DFT results

* Cd<sub>3</sub>Zn<sub>3</sub>SSe<sub>5</sub> [P3m1]: Stillinger-Weber (force field) bulk modulus K 63 GPa
* ordered Hg<sub>0.25</sub>Cd<sub>0.75</sub>S<sub>0.5</sub>Se<sub>0.5</sub> [Pmm2]: PBEsol bulk modulus K 57 GPa
* wurtzite CdS [P6<sub>3</sub>mc]: PET-OMat-S+D3(BJ) (machine-learned potential) bulk modulus K 58 GPa; vs observed: bulk modulus 62 GPa
* ordered Si<sub>0.5</sub>Ge<sub>0.5</sub> [P3m1]: LDA bulk modulus K 86 GPa
* TaAgCo<sub>2</sub> [P4/mmm]: SevenNet-0 (machine-learned potential) bulk modulus K 170 GPa
* ordered Ni<sub>2</sub>In<sub>0.5</sub>Ga<sub>0.5</sub> [P-6m2]: MACE-MPA-0 (machine-learned potential) bulk modulus K 148 GPa
* ZnV<sub>2</sub>Se<sub>4</sub> [Fd-3m]: MACE-MPA-0 (machine-learned potential) bulk modulus K 67 GPa
* Lu<sub>4</sub>HfO<sub>4</sub>Se<sub>4</sub> [C2/m]: MACE-MPA-0 (machine-learned potential) bulk modulus K 78 GPa
* SnC2O6 [C2]: MACE-MPA-0 (machine-learned potential) bulk modulus K 83 GPa
* Ti<sub>2</sub>NbGe<sub>6</sub> [C222]: PET-OMat-S (machine-learned potential) bulk modulus K 122 GPa
* Cu11Ni [P-6m2]: PET-OMat-S (machine-learned potential) bulk modulus K 148 GPa
* Hg2STe [P3m1]: SevenNet-0 (machine-learned potential) bulk modulus K 37 GPa
* ordered Mg<sub>0.8</sub>Zn<sub>0.2</sub>O [Immm]: LDA bulk modulus K 182 GPa
* Ga<sub>2</sub>AlAs<sub>3</sub> [P3m1]: r2SCAN bulk modulus K 74 GPa
* dhcp Al [P6<sub>3</sub>/mmc], initial structure: P63/mmc: PBEsol bulk modulus K 82 GPa; vs observed: Al (Fm-3m): bulk modulus 75 GPa (293 K)
* Ta<sub>2</sub>NbN<sub>3</sub> [P-6]: PET-OMat-S (machine-learned potential) bulk modulus K 299 GPa
* Mg4CuGaO6 [P2/m]: SevenNet-l3i5 (machine-learned potential) bulk modulus K 136 GPa
* WO<sub>2</sub> [Pa-3]: PBEsol bulk modulus K 314 GPa
* fluorite-type SnO<sub>2</sub> [Fm-3m], constrained to the ZrO<sub>2</sub> lattice: PET-OMat-S (machine-learned potential) bulk modulus K 207 GPa; vs observed: unstrained SnO2 (cassiterite (rutile structure), P42/mnm): bulk modulus 212.3 GPa (298 K, adiabatic)
* Cd5ZnS5Se [P3m1]: Stillinger-Weber (force field) bulk modulus K 66 GPa
* ordered Al<sub>0.5</sub>Ga<sub>0.5</sub>PS<sub>4</sub> [C2]: PBEsol bulk modulus K 23 GPa
* Al<sub>4</sub>NPAs<sub>2</sub> [P-42m]: GFN1-xTB (tight binding) bulk modulus K 73 GPa
* Li2MoO4 [Fd-3m]: PBE bulk modulus K 65 GPa
* MoFeIn [I4mm]: PET-OMat-S (machine-learned potential) bulk modulus K 133 GPa